First-principles data

formula, symmetry, case, functional, remark, result, experiment
magnesium chromium oxide (MgCrO4), "P2_1/c, monoclinic", -, hybrid DFT (HSE06), -, formation energy -1.91 eV per atom, "MgCrO4 (phase not stated): formation enthalpy -318.3 kcal/mol, or -2.3 eV/atom"
titanium aluminum indium nitride (Ti6Al2InN3), "C2/m, monoclinic", -, DFT (LDA), doubtful: it includes the strain energy of another functional's geometry, energy of mixing from Ti2InN and Ti2AlN in the R-3m structure 1.841 meV/atom, -
Ba2Cu2STe2, "C2/m, monoclinic", -, DFT (r2SCAN), -, mean distance from Te to its 3 nearest neighbours 2.688 Å, -
tungsten phosphide (W2P), "I4/mcm, tetragonal", -, HSE12s, -, volume 13.9 Å³ per atom, -
CdGa4P4Se, "R3m, rhombohedral", -, hybrid DFT (HSE06), -, calculated band gap 2.15 eV, -
sodium gold hydride (Na2AuH5), "I4mm, tetragonal", -, PBEsol+D3, -, bulk modulus 23 GPa, -
intermetallic YCuPdIn, "F-43m, cubic", -, DFT (PBEsol), -, bulk modulus 107 GPa, -
zirconium telluride (Zr3Te2), "I4/mmm, tetragonal", -, optPBE-vdW, -, elastic constant C33 34.66 GPa; elastic constant C44 17.32 GPa; Poisson's ratio (Hill average) 0.213, -
MoCo2, Cmcm, at 20 GPa, MACE-MPA-0 (machine-learned potential), -, volume 11.2 Å³ per atom, -
silver tin gallium fluoride (AgSnGaF6), "P312, trigonal", at 5 GPa, rMGGAC, -, calculated smallest direct gap 3.209 eV, -
barium strontium chloride (Ba2SrCl6), "P-62m, hexagonal", -, PBE0-1/3+SOC, -, lowest optical phonon at the zone centre (negative if imaginary) 50.50 cm⁻¹, -
cubic perovskite BaNbO3, "Pm-3m, cubic", at 15 GPa, DFT (r2SCAN), -, bulk modulus 250 GPa, -